Computed values

transition-state theory on ωB97M-V//r2SCAN+rVV10 gives the reaction O-VOCl2* + NH3 → O-VOCl(NH2)* + HCl (co-reactant's ligand exchange; following O-H* + VOCl3 → O-VOCl2* + HCl; the grafted V is bonded to one O of the surface) on hydroxylated α-cristobalite SiO2(101) with 4.9 single silanols per nm² (1.63 nm² surface cell) (remark: r2SCAN+rVV10 missed its lab check on barriers; the products lie above the transition state) a log10 of the rate constant of crossing the barrier in s⁻¹ (from the adsorbed state, 300 °C) of 3.9 and a log10 of the rate constant of crossing the barrier in s⁻¹ (from the adsorbed state, 400 °C) of 5.2.